First-principles data

Ti2N (space group Pmmn)
functional: r2SCAN meta-GGA
calculated band gap Eg: 0.00 eV

Ba2CoAgC (space group P4/mmm)
functional: BLYP
calculated band gap Eg: 0.00 eV

Mo4CaBaO8 (space group Amm2), uniaxial strain ε = +2.4% along [001]
functional: HISS+SOC
calculated band gap Eg: 0.00 eV

Co3YB2 (space group P6/mmm), P = 10 GPa
functional: HSE06 hybrid DFT
calculated band gap Eg: 0.00 eV
measured: Co3YB2 (P6/mmm) at ambient pressure: band gap = 0 eV (a metal, no gap)